Compound & System & Functional & Remark & Total kinetic energy of the slab atoms after 0.8 fs [eV] & Total kinetic energy of the slab atoms after 5 fs [eV] & Total kinetic energy of the slab atoms after 9.2 fs [eV] & Total kinetic energy of the slab atoms after 13.4 fs [eV] & Total kinetic energy of the slab atoms after 17.6 fs [eV] & Total kinetic energy of the slab atoms after 21.9 fs [eV] \\
\hline
reconstructed F-terminated amorphous SiO$_{2}$ & one impact of a neutral 50 eV Ar atom, impact at θ$_{i}$ = 30°, aimed 1.24 Å off O lying 2.6 Å below the top and 1.90 Å off Si lying 4.0 Å below the top, slab held at 0 K, depths counted downward from the highest host atom, negative above it & r2SCAN molecular dynamics & one trajectory, not a mean; a learned potential made the glass & 0.00 & 0.00 & 0.01 & 0.02 & 0.07 & 0.15 \\